r2SCAN+rVV10 predicts that Co_6 on clean α-MoO₃(010) (most stable isomer not lying flat on the surface) (remark: may include a change of the surface itself; an atom lies within the surface) has a shortest Co-Co distance within the cluster of 2.37 Å, a shortest distance to a surface O atom of 1.82 Å, a net Bader charge on the cluster of 4.50 e, a net Hirshfeld spin moment on the cluster of 11.0 μB and an adhesion energy against the free cluster frozen in this shape (positive if bound) of 11.84 eV.
r2SCAN+rVV10 predicts that a 3-atom Co cluster on bare rutile TiO2(110) (lowest heaped or upright form) (remark: the lowest form lies wholly beneath the top layer; depends on the slab's thickness) has a shortest Co-Co distance within the cluster of 2.27 Å, a shortest distance to a surface O atom of 2.01 Å, a net Bader charge on the cluster of 1.26 e, a net Hirshfeld spin moment on the cluster of 6.3 μB and an adhesion energy against the free cluster frozen in this shape (positive if bound) of 5.09 eV.
r2SCAN+rVV10 gives Co_6/SiO₂(101) (α-cristobalite, 2.4 OSiMe3 nm⁻², 2.4 OH nm⁻²) (most stable isomer not lying flat on the surface) (remark: may include a change of the surface itself; an atom lies within the surface) a shortest Co-Co distance within the cluster of 2.23 Å, a shortest distance to a surface H atom of 2.02 Å, a net Bader charge on the cluster of 0.24 e, a net Hirshfeld spin moment on the cluster of 13.7 μB and an adhesion energy against the free cluster frozen in this shape (positive if bound) of 1.29 eV.
r2SCAN+rVV10 gives a 3-atom Co cluster on hydroxylated monoclinic HfO2(-111), with 2.3 terminal OH and 2.3 bridging OH per nm² (lowest flat-lying form) a shortest Co-Co distance within the cluster of 2.20 Å, a shortest distance to a surface O atom of 1.93 Å, a net Bader charge on the cluster of 0.40 e, a net Hirshfeld spin moment on the cluster of 5.4 μB and an adhesion energy against the free cluster frozen in this shape (positive if bound) of 4.40 eV.